{"compound": "ordered Ge0.25Si0.75", "space_group": "P-4m2, no. 115", "method": "r²SCAN", "ρ [g/cm³]": 3.14, "signed distance to the hull of all other phases (positive above) [meV/atom]": 8, "cohesive energy [eV/atom]": 4.46}
{"compound": "(100) PdFe3 surface", "space_group": "Pm-3n, no. 223", "method": "RPBE", "RPBE ΔE_ads(*H) [eV]": -0.41, "RPBE ΔE_ads(*N) [eV]": -0.58, "RPBE adsorption energy difference E_ads(H) − E_ads(N) [eV]": 0.17}
{"compound": "Ir4CuSr5O18", "space_group": "P1, no. 1", "method": "HSE06", "calculated band gap E_g [eV]": 1.97}
{"compound": "Sr4La5In5Ta2O24", "space_group": "P-1", "system": "(011) surface", "method": "r²SCAN", "surface energy [J m⁻²]": 1.10}
{"compound": "Cu2Zr4KSi4P2Se2F", "space_group": "I4/mmm, no. 139", "method": "r2SCAN+rVV10", "magnetic moment per atom [μB per atom]": 0.00}
{"compound": "ZnLu2Se4", "space_group": "Fd-3m, no. 227", "method": "r²SCAN", "atomic volume [Å3/atom]": 25.6}
{"compound": "HfGe3O8", "space_group": "P-3m1, no. 164", "method": "GGA-PBEsol", "ΔH_f [eV/atom]": -2.13}
{"compound": "TcTaSn15Zr7O48", "space_group": "P1, no. 1", "method": "r²SCAN", "atomic volume [Å3/atom]": 12.2}